We ran r2SCAN shifted to the HSE06 gap on NaLiYb2F8 in Cmcm and found that its onset of direct absorption at 1 per μm is 6.68 eV, its calculated onset above band gap is 0.03 eV, its onset of direct absorption at 10 per μm is 13.77 eV, its direct absorption at 589 nm is 0.00 per μm and its efficiency of an ideal solar cell 0.5 μm thick by direct absorption is 0.0 %.
We ran r2SCAN shifted to the HSE06 gap on KLi3GeO4 in P-1 and found that its onset of direct absorption at 1 per μm is 6.21 eV, its calculated onset above band gap is 0.22 eV, its onset of direct absorption at 10 per μm is 6.65 eV, its direct absorption at 589 nm is 0.00 per μm and its efficiency of an ideal solar cell 0.5 μm thick by direct absorption is 0.0 %.
When Br3ClMnRb2 in Ama2 is calculated with r2SCAN+U+rVV10 shifted to the HSE06 gap, the onset of direct absorption at 1 per μm is 4.96 eV, the calculated onset above band gap is 0.09 eV, the onset of direct absorption at 10 per μm is 5.96 eV, the direct absorption at 589 nm is 0.00 per μm and the efficiency of an ideal solar cell 0.5 μm thick by direct absorption is 0.0 %.
When C6H6CdCl2N4 in P21/c is calculated with r2SCAN+rVV10 shifted to the HSE06 gap, the onset of direct absorption at 1 per μm is 4.23 eV, the calculated onset above band gap is 0.01 eV, the onset of direct absorption at 10 per μm is 4.23 eV, the direct absorption at 589 nm is 0.00 per μm and the efficiency of an ideal solar cell 0.5 μm thick by direct absorption is 0.0 %.
We ran r2SCAN+U+rVV10 shifted to the HSE06 gap on Br6CaCs2Mn in P-3m1 and found that its onset of direct absorption at 1 per μm is 4.86 eV, its calculated onset above band gap is 0.23 eV, its onset of direct absorption at 10 per μm is 5.58 eV, its direct absorption at 589 nm is 0.00 per μm and its efficiency of an ideal solar cell 0.5 μm thick by direct absorption is 0.0 %.
When Cl5P4S5Ta in P-1 is calculated with r2SCAN+rVV10 shifted to the HSE06 gap, the onset of direct absorption at 1 per μm is 2.94 eV, the calculated onset above band gap is 0.05 eV, the onset of direct absorption at 10 per μm is 3.73 eV, the direct absorption at 589 nm is 0.00 per μm and the efficiency of an ideal solar cell 0.5 μm thick by direct absorption is 5.4 %.
We ran r2SCAN shifted to the HSE06 gap on Cs2H5HgRb in I4/mcm and found that its onset of direct absorption at 1 per μm is 3.94 eV, its calculated onset above band gap is 0.37 eV, its onset of direct absorption at 10 per μm is 4.82 eV, its direct absorption at 589 nm is 0.00 per μm and its efficiency of an ideal solar cell 0.5 μm thick by direct absorption is 0.4 %.
When HoNa3S6Tm2 in C2/m is calculated with r2SCAN shifted to the HSE06 gap (remark: 4f levels left out), the onset of direct absorption at 1 per μm is 4.15 eV, the calculated onset above band gap is 0.89 eV, the onset of direct absorption at 10 per μm is 4.21 eV, the direct absorption at 589 nm is 0.00 per μm and the efficiency of an ideal solar cell 0.5 μm thick by direct absorption is 0.0 %.
We ran r2SCAN shifted to the HSE06 gap on BaCl2EuF2 in P4mm and found that its onset of direct absorption at 1 per μm is 4.35 eV, its calculated onset above band gap is 1.18 eV, its onset of direct absorption at 10 per μm is 4.62 eV, its direct absorption at 589 nm is 0.00 per μm and its efficiency of an ideal solar cell 0.5 μm thick by direct absorption is 1.1 %.
We ran r2SCAN shifted to the HSE06 gap on Mg3N4U in I4/mmm and found that its onset of direct absorption at 1 per μm is 3.55 eV, its calculated onset above band gap is 0.88 eV, its onset of direct absorption at 10 per μm is 3.63 eV, its direct absorption at 589 nm is 0.00 per μm and its efficiency of an ideal solar cell 0.5 μm thick by direct absorption is 1.4 %.
When K3O8Sc3Tc in R-3m is calculated with r2SCAN shifted to the HSE06 gap, the onset of direct absorption at 1 per μm is 3.68 eV, the calculated onset above band gap is 0.32 eV, the onset of direct absorption at 10 per μm is 3.89 eV, the direct absorption at 589 nm is 0.00 per μm and the efficiency of an ideal solar cell 0.5 μm thick by direct absorption is 0.6 %.
We ran r2SCAN+rVV10 shifted to the HSE06 gap on Br4CdLiNa in Imma and found that its onset of direct absorption at 1 per μm is 4.31 eV, its calculated onset above band gap is 0.20 eV, its onset of direct absorption at 10 per μm is 5.29 eV, its direct absorption at 589 nm is 0.00 per μm and its efficiency of an ideal solar cell 0.5 μm thick by direct absorption is 0.0 %.